First-principles data

Q: What does DFT (LDA) give for PbTiSe₃ [Pm3̄m, #221]?
A: The 589 nm reflectivity is 51.37 %, the refractive index n (λ = 589 nm) is 2.583, the imaginary refractive index (589 nm) is 2.899, the refractive index n (λ = 193 nm) is 1.130 and the imaginary refractive index (193 nm) is 1.169.

Q: What does HSE06+BSE give for LuSbO₄ [I4₁/amd, #141]?
A: The 589 nm reflectivity is 11.59 % and the refractive index n (λ = 589 nm) is 2.032.

Q: What does DFT-r2SCAN give for Ag₃CuBr₈ [R3̄m, #166]?
A: The 589 nm reflectivity is 34.68 %, the refractive index n (λ = 589 nm) is 0.956, the imaginary refractive index (589 nm) is 1.425, the refractive index n (λ = 193 nm) is 2.148 and the imaginary refractive index (193 nm) is 0.656.

Q: What does DFT-PBEsol give for Ti₄NbGa₃ [I4/mmm, #139]?
A: The 589 nm reflectivity is 58.85 %, the refractive index n (λ = 589 nm) is 3.936, the imaginary refractive index (589 nm) is 3.728, the refractive index n (λ = 193 nm) is 1.298 and the imaginary refractive index (193 nm) is 2.354.

Task: estimate the DFT-r2SCAN result for Al₃B₄N₆As [R3m, #160] (under biaxial strain of -0.8% in the (0001) plane).
Answer: 589 nm reflectivity 7.683 %, refractive index n (λ = 589 nm) 1.735, imaginary refractive index (589 nm) 0.195, refractive index n (λ = 193 nm) 2.867 and imaginary refractive index (193 nm) 0.818

Task: estimate the DFT-r2SCAN result for Y₃PdZn₂ [P4/mmm, #123].
Answer: 589 nm reflectivity 49.88 %, refractive index n (λ = 589 nm) 2.381, imaginary refractive index (589 nm) 2.751, refractive index n (λ = 193 nm) 1.270 and imaginary refractive index (193 nm) 2.062

Q: What does DFT-PBEsol give for Cr3Si-type Nb₃Si (under biaxial strain of +2.4% in the (111) plane)?
A: The 589 nm reflectivity is 57.38 %, the refractive index n (λ = 589 nm) is 3.654, the imaginary refractive index (589 nm) is 3.554, the refractive index n (λ = 193 nm) is 1.822 and the imaginary refractive index (193 nm) is 2.560.

Q: What does MS0 give for MgWCo4Ga2 [P4/mmm] (remark: doubtful)?
A: The 589 nm reflectivity is 52.41 %, the refractive index n (λ = 589 nm) is 4.320, the imaginary refractive index (589 nm) is 2.830, the refractive index n (λ = 193 nm) is 1.958 and the imaginary refractive index (193 nm) is 2.220.

Q: What does DFT-r2SCAN give for SnGeSeTe [Pmmm, #47] (at a pressure of 2 GPa)?
A: The 589 nm reflectivity is 69.56 %, the refractive index n (λ = 589 nm) is 3.838, the imaginary refractive index (589 nm) is 5.199, the refractive index n (λ = 193 nm) is 1.229 and the imaginary refractive index (193 nm) is 1.430.

Q: What does WC give for hexagonal HfB₂?
A: The 589 nm reflectivity is 49.75 %, the refractive index n (λ = 589 nm) is 3.422, the imaginary refractive index (589 nm) is 2.773, the refractive index n (λ = 193 nm) is 2.047 and the imaginary refractive index (193 nm) is 1.704.

Q: What does WC give for TaCo3 [R-3m]?
A: The 589 nm reflectivity is 62.81 %, the refractive index n (λ = 589 nm) is 5.356, the imaginary refractive index (589 nm) is 4.149, the refractive index n (λ = 193 nm) is 1.258 and the imaginary refractive index (193 nm) is 2.643.

Q: What does SCAN+rVV10 give for ScSn₂TaO₆ [Fm3̄m, #225]?
A: The 589 nm reflectivity is 24.78 %, the refractive index n (λ = 589 nm) is 2.982, the imaginary refractive index (589 nm) is 0.018, the refractive index n (λ = 193 nm) is 1.996 and the imaginary refractive index (193 nm) is 2.231.

Task: estimate the DFT-PBEsol result for NbCo2Pb [Fm-3m] (on the lattice of NbCo2Sn).
Answer: 589 nm reflectivity 55.12 %, refractive index n (λ = 589 nm) 4.631, imaginary refractive index (589 nm) 3.093, refractive index n (λ = 193 nm) 1.844 and imaginary refractive index (193 nm) 2.482

Task: estimate the AM05 result for Sc₂C [P3̄m1, #164].
Answer: 589 nm reflectivity 38.40 %, refractive index n (λ = 589 nm) 2.563, imaginary refractive index (589 nm) 1.987, refractive index n (λ = 193 nm) 1.341 and imaginary refractive index (193 nm) 2.054

Task: estimate the MS-B86bl result for Nb₃CrC₂N₂ [P3m1, #156].
Answer: 589 nm reflectivity 43.90 %, refractive index n (λ = 589 nm) 3.590, imaginary refractive index (589 nm) 2.128, refractive index n (λ = 193 nm) 2.252 and imaginary refractive index (193 nm) 2.296

Q: What does DFT (LDA) give for Mo2C [Pnma]?
A: The 589 nm reflectivity is 56.45 %, the refractive index n (λ = 589 nm) is 3.813, the imaginary refractive index (589 nm) is 3.443, the refractive index n (λ = 193 nm) is 1.860 and the imaginary refractive index (193 nm) is 2.509.

Q: What does DFT-PBEsol give for LaIrSbO6 [P312] (-4.5% biaxial strain in the (0001) plane)?
A: The 589 nm reflectivity is 17.99 %, the refractive index n (λ = 589 nm) is 2.469, the imaginary refractive index (589 nm) is 0.089, the refractive index n (λ = 193 nm) is 2.456 and the imaginary refractive index (193 nm) is 1.496.

Q: What does N12-SX give for SnZnGe₂O₆ [R3, #146]?
A: The 589 nm reflectivity is 10.24 %, the refractive index n (λ = 589 nm) is 1.941, the imaginary refractive index (589 nm) is 0.000, the refractive index n (λ = 193 nm) is 1.986 and the imaginary refractive index (193 nm) is 0.570.

Q: What does DFT-r2SCAN give for AgVS₂ [P6₃/mmc, #194]?
A: The 589 nm reflectivity is 33.49 %, the refractive index n (λ = 589 nm) is 2.433, the imaginary refractive index (589 nm) is 1.687, the refractive index n (λ = 193 nm) is 1.263 and the imaginary refractive index (193 nm) is 1.987.

Task: estimate the DFT-PBEsol result for V₆GePb [Pm3̄, #200] (at a pressure of 6 GPa).
Answer: 589 nm reflectivity 53.76 %, refractive index n (λ = 193 nm) 1.952 and imaginary refractive index (193 nm) 2.020

Task: estimate the DFT-r2SCAN result for Ba₂Y₂Sn₂O [I4/mmm, #139].
Answer: 589 nm reflectivity 39.81 %, refractive index n (λ = 589 nm) 3.102, imaginary refractive index (589 nm) 1.946, refractive index n (λ = 193 nm) 1.267 and imaginary refractive index (193 nm) 1.933

Q: What does MS1 give for Fe4Co3NiB4 [Amm2]?
A: The 589 nm reflectivity is 54.76 %, the refractive index n (λ = 589 nm) is 3.413, the imaginary refractive index (589 nm) is 3.271, the refractive index n (λ = 193 nm) is 1.654 and the imaginary refractive index (193 nm) is 1.935.

Q: What does TPSSh give for tetragonal WO3 [P4/ncc] (-0.75% uniaxial strain along [001]) (remark: doubtful)?
A: The 589 nm reflectivity is 23.75 % and the imaginary refractive index (589 nm) is 0.031.

Task: estimate the DFT-r2SCAN result for Cu₃BiTe₄ [P4̄3m, #215].
Answer: 589 nm reflectivity 32.11 %, refractive index n (λ = 589 nm) 2.728, imaginary refractive index (589 nm) 1.474, refractive index n (λ = 193 nm) 1.371 and imaginary refractive index (193 nm) 1.829

Task: estimate the DFT-r2SCAN result for BaYAg4 [F-43m] (on the lattice of BaYPt4).
Answer: 589 nm reflectivity 69.37 %, refractive index n (λ = 589 nm) 1.829, imaginary refractive index (589 nm) 3.986, refractive index n (λ = 193 nm) 1.319 and imaginary refractive index (193 nm) 1.899

Task: estimate the HSE06+BSE result for GeSiO₃ [Pm3̄m, #221] (with the lattice vectors of GeTiO₃).
Answer: 589 nm reflectivity 21.69 % and refractive index n (λ = 589 nm) 2.743

Q: What does DFT-r2SCAN give for pyrochlore Bi₂Ir₂O₇ (under biaxial strain of +1.5% in the (111) plane)?
A: The 589 nm reflectivity is 12.14 %, the refractive index n (λ = 589 nm) is 2.013, the imaginary refractive index (589 nm) is 0.294, the refractive index n (λ = 193 nm) is 1.649 and the imaginary refractive index (193 nm) is 1.786.

Task: estimate the DFT-PBEsol result for Ca3MgZn2N2Bi2 [Pm].
Answer: 589 nm reflectivity 41.22 %, refractive index n (λ = 589 nm) 4.220, imaginary refractive index (589 nm) 1.211, refractive index n (λ = 193 nm) 1.197 and imaginary refractive index (193 nm) 1.915

Task: estimate the DFT-r2SCAN result for CeAu₂Si₂ [I4/mmm, #139].
Answer: 589 nm reflectivity 52.67 %, refractive index n (λ = 589 nm) 3.526, imaginary refractive index (589 nm) 3.052, refractive index n (λ = 193 nm) 1.696 and imaginary refractive index (193 nm) 2.017

Task: estimate the r²SCAN+rVV10 result for Sr₂TcO₄ [I4/mmm, #139].
Answer: 589 nm reflectivity 0.254 %, refractive index n (λ = 589 nm) 1.039, imaginary refractive index (589 nm) 0.095, refractive index n (λ = 193 nm) 2.245 and imaginary refractive index (193 nm) 0.740

Q: What does TM give for WAs₂ [C2/m, #12]?
A: The 589 nm reflectivity is 47.20 %, the refractive index n (λ = 589 nm) is 4.263, the imaginary refractive index (589 nm) is 2.143, the refractive index n (λ = 193 nm) is 1.817 and the imaginary refractive index (193 nm) is 2.989.

Q: What does DFT-r2SCAN give for Zr₂TiPd₂Ni₂As₄ [Pm, #6] (under biaxial strain of +3% in the (001) plane)?
A: The 589 nm reflectivity is 50.23 %, the refractive index n (λ = 589 nm) is 3.512, the imaginary refractive index (589 nm) is 2.805, the refractive index n (λ = 193 nm) is 1.807 and the imaginary refractive index (193 nm) is 2.022.